Calculated properties

LaCuS2 (space group No. 14), interstitial hydrogen atom, at the allowed chemical potentials that minimize its formation energy | r²SCAN with HSE06 band edges (remark: further charges may be stable) | formation energy with Fermi level at valence band top (charge +1): 0.65 eV | formation energy with Fermi level at valence band top (charge 0): 1.80 eV | formation energy with Fermi level at valence band top (charge -1): 2.78 eV
thallium gallium telluride (TlGaTe2) (space group No. 140), (101) surface, top layer Te, then TlGa, from the bulk band edges | r²SCAN+rVV10 | ionization energy: 4.8 eV
SrTiSi3O9 (space group No. 188), (11-20) surface, top layer O, then a half-occupied layer of Si2O6, Si and 2 O | DFT (r2SCAN) | filled surface states above valence top: 2.28 eV | empty surface states below conduction bottom: 0.10 eV | tensile surface stress averaged over directions: 1.2 N/m
zincblende gallium antimonide, silicon–vacancy complex (Si_Sb–V_Sb) | hybrid DFT (HSE06) (remark: Si_Sb–v_Sb can rearrange into a lower defect) | transition level above valence band (+2/0): 0.09 eV | transition level below conduction band (+2/0): 0.67 eV